Calculations on Ba$_2$SrMgTe$_4$ [P2/m] with DFT-PBEsol yield a hole effective mass (harmonic mean over directions) of 0.313 m₀, a G$_H$ of 18.57 GPa, a polycrystalline Young's modulus (Hill) of 47.55 GPa, a ν (Hill average) of 0.280 and an aggregate compressional wave velocity V$_P$ of 3.441 km s⁻¹.
With DFT-r2SCAN, we obtain for Ti$_2$V$_3$Mo [R$\bar{3}$m] a mass density of 6.258 g/cm³, a mean nearest-neighbor separation of 2.624 Å, a lattice parameter a of 5.146 Å, a lattice parameter c of 11.96 Å and an average Mo-site bond length (6 nearest neighbors) of 2.486 Å.
With DFT-PBEsol, we obtain for Pb$_8$Te$_3$SeH$_8$ [C2/m] an average Pb-site bond length (4 nearest neighbors) of 2.371 Å.
With DFT-PBEsol, we obtain for Ir$_7$Sn [Fm$\bar{3}$m] (remark: without LO-TO splitting) a highest Γ-point phonon frequency of 224 cm⁻¹.
With PBEsol+D3(BJ), we obtain for Cu$_2$HgSnS$_2$Te$_2$ [Fmm2] a mean atomic volume of 24.2 A^3/atom.
Calculations on MnAu$_3$ [Pm$\bar{3}$m] with WC (remark: not the ground state) yield a ΔH$_f$ of 0.04 eV atom⁻¹.
With RS-DDH, we obtain for CuGaC4N4 [P-43m] a calculated E$_{gap}$ of 6.21 eV.
Calculations on double perovskite Sc$_2$MnNiO$_6$ with PBEsol+DMFT yield a largest long-lived d-shell local moment in the paramagnetic state of 2.945 μB and a maximum instantaneous local moment of a d shell of 3.132 μB.
With DFT-PBEsol, we obtain for In$_4$Ga$_2$AlAs$_7$ [C2] (under biaxial strain of +0.8% in the (001) plane) (remark: doubtful: the gap is so narrow that the bands may be crossed or inverted) a calculated minimum direct energy gap of 0.029 eV.
With PET-OMAD-S (machine-learned potential), we obtain for Sr$_3$Mg$_3$In$_2$Ga [P$\bar{6}$2m] a c$_{44}$ of 29.92 GPa, a ν (Hill average) of 0.315, an aggregate compressional wave velocity V$_P$ of 3.481 km s⁻¹, a transverse wave speed c$_T$ in a polycrystalline solid of 1.811 km s⁻¹ and a θ$_D$ from elastic constants of 197.1 K.
Calculations on PtLi$_5$ [C2/m] with optPBE-vdW yield a mean atomic volume of 16.3 A^3/atom.
Calculations on Pb4Cd2O4BrCl3 [P1] (+0.75% biaxial strain in the (010) plane) with DFT (LDA) yield an electron effective mass of 0.45 m₀.
With DFT-PBEsol, we obtain for Li$_2$CdTe$_2$ [P2$_1$/m] a ΔH$_f$ of -0.63 eV atom⁻¹.
With DFT-PBEsol, we obtain for Pd$_3$Ni$_2$GeSi$_4$ [Amm2] a density of electronic states g(E) within roughly 0.2 eV on either side of the Fermi level of 0.444 states/eV per atom.
With HISS, we obtain for Fe$_6$Cu$_3$PdNi$_2$ [P4/mmm] (under biaxial strain of -0.75% in the (001) plane) a magnetic moment per atom of 1.68 μ_B/atom.
Calculations on Ca$_6$Zn$_2$N [Fm$\bar{3}$m] with PET-OMat-S (machine-learned potential) yield a ΔH$_f$ of -0.35 eV atom⁻¹.
With PBEsol+DMFT, we obtain for Ti2NbVO8 [P2/m] (+1% biaxial strain in the (001) plane) a largest long-lived d-shell local moment in the paramagnetic state of 1.915 μB and a maximum instantaneous local moment of a d shell of 2.154 μB.
With DFT-PBEsol, we obtain for CuAgCdGeSe$_2$Te$_2$ [P1] (uniaxial [010] strain of +2%, laterally clamped) an E$_{strain}$ of 2.156 meV per atom and a uniaxial stress (tension positive) of 1.361 GPa.
Calculations on ScZr2Au3Al3 [Amm2] with MACE-MPA-0 (machine-learned potential) yield a mean atomic volume of 18.8 A^3/atom.
With DFT-PBEsol, we obtain for K2CdGe [Cmcm] (at 3 GPa) a mean atomic volume of 28.7 A^3/atom.
Calculations on cadmium tin phosphide chalcopyrite (sheared by +1.8% between the [110] and [001] axes) with B3LYP yield a calculated minimum direct energy gap of 1.385 eV. As measured, unstrained CdSnP2 (chalcopyrite, I-42d) has a band gap of 1.17 eV (298 K, direct).
Calculations on MnTe (manganese(II) telluride) [F$\bar{4}$3m] (+1.5% biaxial strain parallel to (111), zero out-of-plane strain) with DFT-HSE06 yield a magnetic moment per atom of 2.50 μ_B/atom.
Calculations on Fe$_{14}$CoPb [Cmmm] with PET-OMat-S (machine-learned potential) yield a G$_H$ of 68.01 GPa, a polycrystalline Young's modulus (Hill) of 174.2 GPa, a ν (Hill average) of 0.281, an aggregate compressional wave velocity V$_P$ of 5.021 km s⁻¹, a transverse wave speed c$_T$ in a polycrystalline solid of 2.773 km s⁻¹ and a θ$_D$ from elastic constants of 398.5 K.
Calculations on Ni2In-type Mn$_2$Sn (alternating spin-up and spin-down (11$\bar{2}$0) planes) with DFT-PBEsol yield a mass density of 8.424 g/cm³ and a mean nearest-neighbor separation of 2.581 Å.